## LaAg3In2 (P63/mmc, hexagonal), La_{In}^0, 36-atom supercell, referenced to the pure elements
HSE06 results
remark: doubtful: it includes the strain energy of another functional's geometry
defect formation energy: 0.8 eV

## (1 1 0)-oriented Au5Zn4Al surface (P4/mmm, tetragonal), 8.9 Å thick film
HISS results
work function: 4.8 eV

## BaAu2Al3 (C2/m, monoclinic)
MS0 results
remark: doubtful: it includes the strain energy of another functional's geometry
energy of formation: -0.6 eV/atom

## Al4PAsSb2 (R3m, rhombohedral), Ge_{Al} (next to 1 As and 3 P), on 1 of 16 sublattice sites
GGA-PBEsol results
remark: doubtful: the moment doesn't fit the electron count, so bands are partly filled on this k-mesh
net spin moment of the cell: 0.556 μB
largest spin moment on one atom: 0.089 μB

## (10-11)-oriented Ir2Rh surface (P-3m1, trigonal), 11.0 Å thick film
HISS results
remark: doubtful: it includes the strain energy of another functional's geometry
surface energy: 3.4 J/m2

## (1 0 0)-oriented CaMgZn2Al surface (I-4m2, tetragonal), 8.4 Å thick film
r²SCAN results
mean distance to the nearest neighbour: 2.643 Å
distance between the film's outermost nuclei: 6.451 Å
shortest distance between two atoms: 2.440 Å

## (1 0 0)-oriented TiIrAu surface (C2/m, monoclinic), 13.1 Å thick film
optB88-vdW results
remark: doubtful: it includes the strain energy of another functional's geometry
surface energy: 2.1 J/m2

## Ge3AsP2 (C2/m, monoclinic)
MACE-MPA-0+D3(BJ) (machine-learned potential) results
bulk modulus: 47 GPa

## Ba3AsO (Pm-3m, cubic)
r²SCAN results
density of states within about 0.4 eV of the Fermi level: 0.489 states/eV per atom

## PtCoNi2Ge4 (Pm, monoclinic)
PET-OMat-S (machine-learned potential) results
shear modulus (Hill average): 51.05 GPa
Young's modulus (Hill average): 136.3 GPa
highest zone-centre vibration of the computed cell: 283.5 cm⁻¹
energy of mixing from PtNi3Ge4 and PtCo3Ge4 in the Pm structure: -7.697 meV/atom
Poisson's ratio (Hill average): 0.335
longitudinal speed of sound in a polycrystal: 4.636 km/s

## Au3VSe4 (P-43m, cubic), Va_{Au}^0, 32-atom supercell, referenced to the pure elements
LDA results
remark: doubtful: it includes the strain energy of another functional's geometry
defect formation energy: -0.5 eV

## HfCu2In (Fm-3m)
BEEF-vdW results
density of states within about 0.2 eV of the Fermi level: 0.331 states/eV per atom
mean Fermi velocity: 7.153 10⁵ m/s